Computed values

| Crystal | Space group | Case | Functional | Result |
|---|---|---|---|---|
| monoclinic NiPdCoFe3 | Cm | (010) slab, 7.2 Å film | r²SCAN | electronic density of states near the Fermi level (within about 0.2 eV) 0.758 states/eV per atom; spin polarization near EF -63.32 %; maximum site-projected spin moment 3.159 μB |
| orthorhombic AgW3 | Cmmm | (010) slab, 6.6 Å film | PBE | electronic density of states near the Fermi level (within about 0.2 eV) 0.875 states/eV per atom |